Calculated properties

At the PBE+D4 level, trigonal BaCa₂S₃ in P3̄m1 shows a calculated smallest direct gap of 2.512 eV.
According to DFT (LDA), the (11-20) surface of In2Ga2AlAs5 in R3m (8.3 Å film) has an ionization potential of 5.09 eV.
According to DFT (LDA), the (001) surface plane of pyrite PtP₂ (11.4 Å film) (remark: doubtful: it includes the strain energy of another functional's geometry) has a surface energy of 1.89 J/m².
At the r2SCAN+rVV10 level, a neutral hydrogen interstitial in cubic ordered Sn₀.₇₅Si₀.₂₅C in P4̄3m (32-atom cell, from the pure elements) (remark: doubtful: it includes the strain energy of another functional's geometry) shows a defect formation energy of 2.45 eV.
At the MACE-MPA-0 (machine-learned potential) level, orthorhombic BaSr₂Zr₂SnO₉ in Cmmm shows a volume of 14.7 Å³ per atom.
According to DFT-PBEsol, a neutral P vacancy in zinc-blende GaP in F-43m (32-atom cell) has a mean outward shift of the defect site's first shell of neighbours of -0.195 Å and a largest shift of a host atom of 0.195 Å.
According to DFT (r2SCAN), orthorhombic Hf₃VN₄ in Cmmm has a density of states within about 0.4 eV of the Fermi level of 0.233 states/eV per atom, a spin polarisation near the Fermi level of -13.36 % and a largest spin moment on one atom of 1.700 μB.
According to mBJ, orthorhombic C in Fmmm has a calculated gap between filled and empty levels of 0.000 eV.
At the DFT-PBEsol level, the neutral antimony self-interstitial in tetragonal ordered AlSb₀.₇₅P₀.₂₅ in P4̄2m (under -1% of biaxial strain in the (001) plane, 32-atom cell) (remark: doubtful: the moment doesn't fit the electron count, so bands are partly filled on this k-mesh) shows a net spin moment of the cell of 0.828 μB and a largest spin moment on one atom of 0.132 μB.
At the PW91 level, a (111) film of W (about 7 Å thick, with Ta for the outermost W) (remark: doubtful) shows a density of states within about 0.2 eV of the Fermi level of 0.571 states/eV per atom.
At the DFT (r2SCAN) level, the (101) surface plane of defect stannite ZnGa₂S₄ (9.3 Å film) shows an ionization potential of 6.56 eV.
At the hybrid DFT (HSE06) level, cubic double perovskite Ba₂ZnWO₆ shows a calculated band gap of 4.00 eV.
According to DFT-PBEsol, the (001) surface plane of delta-TiN (10.5 Å film) has a work function of 2.95 eV. When TiN (Fm-3m) is measured, the work function is 4.6 eV.
At the PBE+D3(BJ) level, a bismuth-for-tellurium substitution (site 4 of 5) in trigonal HfPt₂SeTe₅ in P3m1 (1 in 20) shows a substitution energy of 0.12 eV.
At the DFT-PBEsol level, a lead-for-gallium substitution in zinc-blende GaSb in F4̄3m (1 in 16) (remark: doubtful) shows a substitution energy of 0.92 eV.
At the DFT (LDA) level, rhombohedral TiBr₃ in R3̄ shows an energy of formation of -1.63 eV per atom. In experiments on it, the formation enthalpy is -131.5 kcal/mol, or -1.426 eV/atom (BiI3 type, 298 K).
At the HSEsol level, a tellurium-for-phosphorus substitution in trigonal Al₃NPAs in P3m1 (1 in 4) (remark: doubtful) shows a net spin moment of the cell of 0.250 μB and a largest spin moment on one atom of 0.040 μB.
At the PET-OMAD-S (machine-learned potential) level, the (112̄0) surface plane of rhombohedral CdSnTe₂ in R3̄m (8.9 Å film) shows a surface energy of 0.29 J/m².
At the DFT-PBE level, trigonal W₂MoN₃ in P3m1 shows a density of states within about 0.4 eV of the Fermi level of 0.689 states/eV per atom.
At the DFT-PBE level, a sheet of Ge₃H shows an ionization potential of 4.39 eV.
According to HSE06@PBE, the (110) surface plane of zinc-blende ZnS (17.1 Å film) has a calculated smallest direct gap of 3.529 eV. Experiment gives bulk ZnS (β, F-43m) a band gap of 3.6 eV (0 K).
At the DFT-PBEsol level, a bismuth-for-niobium substitution (site 3 of 3) in hexagonal Nb₅MoN₆ in P6̄m2 (20% Bi) shows a density of states within about 0.4 eV of the Fermi level of 0.421 states/eV per atom.
At the SevenNet-0 (machine-learned potential) level, a neutral oxygen interstitial in trigonal ordered Sc₀.₅Ga₀.₅N in P3m1 (36-atom cell, from the pure elements) shows a defect formation energy of -0.26 eV.
According to SCAN, a chlorine-for-tellurium substitution (site 3 of 3) in monoclinic SnPtS₂Te₂ in Cm (1 in 8) has a calculated gap between filled and empty levels of 0.000 eV.